DFT results

We ran r²SCAN on KMn(CO3)F in P-6c2 and found that its largest atomic moment is 4.16 μB, its magnetisation is 0.00 T and its lead of parallel spins over the best other order is -23 meV per magnetic atom.